Simulation summary

Within DFT-LDA, Sr3MoO6 [C2/m] is found to have a heat of formation of -3.2 eV/atom.